First-principles data

When Ta(CH$_{3}$C(CH$_{2}$)CH$_{3}$)I4 adsorbed on the Al-terminated Al$_{3}$Ta(110) surface is calculated with rev-vdW-DF2, the minimum adsorbate–surface Ta–Al distance is 2.78 Å, the shortest Ta(adsorbate)–Ta(surface) bond length is 2.92 Å, the minimum adsorbate–surface C–Al distance is 2.05 Å, the minimum adsorbate–surface I–Al distance is 2.64 Å, the r(Ta–C) within the adsorbate is 2.39 Å and the r(Ta–H) within the adsorbate is 2.19 Å.